When SrSi$_6$N$_8$ (Imm2) is calculated with derived from diffusion Monte Carlo on cohesion (with LDA's fixed nodes) and from the RPA on formation and cohesion (on r2SCAN's orbitals), the shortfall of the RPA's cohesive energy is 0.23 eV per atom. When ordered Sr$_{0.8}$Ca$_{0.2}$Cl$_2$ (Immm) is calculated with derived from diffusion Monte Carlo on cohesion (with LDA's fixed nodes) and from the RPA on formation and cohesion (on r2SCAN's orbitals), the shortfall of the RPA's cohesive energy is 0.17 eV per atom. We ran derived from diffusion Monte Carlo on cohesion (with LDA's fixed nodes) and from the RPA on formation and cohesion (on r2SCAN's orbitals) on Al$_2$MgTe$_4$ (I-4) and found that its shortfall of the RPA's cohesive energy is 0.23 eV per atom. When SeS$_7$ (P-1) is calculated with derived from diffusion Monte Carlo on cohesion (with LDA's fixed nodes) and from the RPA on formation and cohesion (on r2SCAN's orbitals), the shortfall of the RPA's cohesive energy is 0.16 eV per atom.